DFT results

At the r2SCAN level, the (001) surface of BiNbO5 (Cc) (remark: may be polar) shows an E_surf of 0.75 J m⁻².

According to r2SCAN, the orthorhombic Cu2GeSe3(011) surface has an E_surf of 0.40 J m⁻².

At the r2SCAN level, the ScNi4Si(221) surface (Cmmm) (no spin) shows an E_surf of 2.18 J m⁻².

According to r2SCAN, the TaWMoAl(110) surface (Pmmm) has an E_surf of 2.83 J m⁻².

According to r2SCAN, the TiTaIr2(311) surface (P4/mmm) has an E_surf of 2.53 J m⁻².

At the r2SCAN level, the RhPt3Si2(101) surface (P-4m2) shows an E_surf of 1.72 J m⁻².

According to r2SCAN, the (110) surface of NiZnSb (F-43m) (no spin) has an E_surf of 1.05 J m⁻².

According to r²SCAN+rVV10, the Ba8Ga3(51-1) surface (C2/m) has an E_surf of 0.48 J m⁻².

At the r2SCAN level, the TiVC2(100) surface (I4_1/amd) shows an E_surf of 1.49 J m⁻².

According to r²SCAN+rVV10, the Sc6CoTe2(10-10) surface (P-62m) has an E_surf of 0.92 J m⁻².

At the r2SCAN level, the Zn2I3F(021) surface (Cmc2_1) shows an E_surf of 0.06 J m⁻².

According to r2SCAN, the Hf2SnN MAX phase(20-23) surface (P6_3/mmc) has an E_surf of 1.38 J m⁻².